Crystal, Symmetry, Functional, Formation energy from the elements [eV/atom]
Sn2Ge2SeTe3, No. 6, rev-vdW-DF2, -0.21